We ran one-shot HSE06 on r2SCAN+rVV10 orbitals and geometries on a vacuum-separated HfO₂ (111) slab containing 6 cation planes and constructed from the non-centrosymmetric orthorhombic structure (space group Pca2_1) (polar axis c, 1×2 cell, with 2 × (OH⁻ added on the positive face and H⁺ added on the negative face), doped with 2 Y for Hf and 1 O vacancy per 90 Å² cell, dopants in the outermost cation layer at the polarization's negative face) (remark: the same calculation in r2SCAN+rVV10 missed its lab check) and found that its segregation energy ΔE_seg (zero for Y at the film centre, negative = more stable) is -1.266 eV per Y.